{"formula": "MnW(PO4)2", "sg": "P21/m", "xc": "hybrid DFT (HSE06)", "ε_∞": 3.21, "RI": 1.79, "Δn": 0.057, "R (below E_g)": 0.081, "optical polarizability [Å³ per formula unit]": 14.9}
{"formula": "CuIn2PS2", "sg": "I-4m2", "case": "calculated at 300 K", "xc": "DFT (r2SCAN)", "median mean free path of heat-carrying phonons [nm]": 170, "median speed of heat-carrying phonons [km s⁻¹]": 2.4, "median lifetime of heat-carrying phonons [ps]": 83}
{"formula": "Rb3PtH5", "sg": "P4/mbm", "xc": "DFT (r2SCAN)", "phonon cutoff frequency [cm^-1]": 2100, "first moment of the normalized phonon density of states [cm^-1]": 564, "Debye temperature from the mean phonon frequency [K]": 1082, "maximum phonon gap [cm^-1]": 865, "zero-point energy correction [meV atom⁻¹]": 104.9, "c_v at 298 K [J g⁻¹ K⁻¹]": 0.318}
{"formula": "MgAl2Te2Se2", "sg": "P1", "xc": "r2SCAN and r2SCAN+rVV10", "largest ω_LO among the polar modes [cm^-1]": 379}